{"formula": "Sn2Ni2ZrHf", "sg": "R3m, rhombohedral", "xc": "PBE", "hole effective mass mh* harmonically averaged over directions [m₀]": 0.626}
{"formula": "WCu2S2Se2", "sg": "Fmm2, orthorhombic", "case": "atomically thin sheet, 1-layer", "xc": "PBE+D3(BJ)", "hole effective mass mh* harmonically averaged over directions [m₀]": 0.506}
{"formula": "2H-tungsten(IV) telluride", "case": "atomically thin sheet, 1-layer", "xc": "PBE", "hole effective mass mh* harmonically averaged over directions [m₀]": 0.418}
{"formula": "ScYGeSiO7", "sg": "P1, triclinic", "xc": "PBE", "remark": "doubtful", "hole effective mass mh* harmonically averaged over directions [m₀]": 2.494}
{"formula": "Cs4Ag2SbBi", "sg": "Amm2", "xc": "LDA", "hole effective mass mh* harmonically averaged over directions [m₀]": 1.299}
{"formula": "SnGeW2O10", "sg": "Pm, monoclinic", "xc": "PBE", "remark": "doubtful", "hole effective mass mh* harmonically averaged over directions [m₀]": 4.517}
{"formula": "In2SSe2", "sg": "Cm", "xc": "PBE+D3(BJ)", "remark": "doubtful", "hole effective mass mh* harmonically averaged over directions [m₀]": 0.713}
{"formula": "MgCd4S4Te", "sg": "I-4m2", "xc": "WC", "hole effective mass mh* harmonically averaged over directions [m₀]": 0.569}
{"formula": "GeSb2SeTe3", "sg": "R3m", "xc": "r²SCAN+rVV10", "hole effective mass mh* harmonically averaged over directions [m₀]": 0.089}
{"formula": "Ca6As3BrCl2", "sg": "P31m", "xc": "PBEsol", "remark": "doubtful", "hole effective mass mh* harmonically averaged over directions [m₀]": 0.999}
{"formula": "MoCrMg2O8", "sg": "Amm2, orthorhombic", "xc": "PBEsol", "hole effective mass mh* harmonically averaged over directions [m₀]": 2.471, "mixing energy relative to MgCrO4 and MgMoO4 in the Cmcm structure [meV per atom]": 4.913}
{"formula": "W2SSe3", "sg": "C2/m", "case": "sheet, 2 layers", "xc": "LDA", "hole effective mass mh* harmonically averaged over directions [m₀]": 1.145}
{"formula": "NbTaNa2O6", "sg": "Fm-3m, cubic", "xc": "PBE", "remark": "doubtful", "hole effective mass mh* harmonically averaged over directions [m₀]": 1.653}
{"formula": "NbZrHfAlO8", "sg": "I-4, tetragonal", "xc": "PBEsol", "remark": "doubtful", "hole effective mass mh* harmonically averaged over directions [m₀]": 1.949}
{"formula": "TiAg2K2Te4", "sg": "P42/mcm, tetragonal", "xc": "PBEsol", "remark": "doubtful", "hole effective mass mh* harmonically averaged over directions [m₀]": 0.709}
{"formula": "SnGeSe2S2", "sg": "C2, monoclinic", "xc": "PBE+D3(BJ)", "remark": "doubtful", "hole effective mass mh* harmonically averaged over directions [m₀]": 0.730}